First-principles data

Q: What does PBEsol give for tetragonal intermetallic IrPtAl$_{2}$ [P4/mmm] (remark: without LO-TO splitting)?
A: The highest zone-center phonon is 397 cm⁻¹.